First-principles data

When the (11-20) Zn2HgSe2Te surface (P3m1) (8.4 Å film) is calculated with HISS, the calculated band gap is 2.33 eV.